r²SCAN predicts that Cu impurity at the (10-13) symmetric tilt boundary with [1-210] tilt axis in hexagonal close-packed Ru (0.67 nm² per solute atom) (remark: this method missed its lab check) has a min E_seg vs. substitutional solute in bulk Ru (E_seg < 0: segregation favored) of -0.60 eV.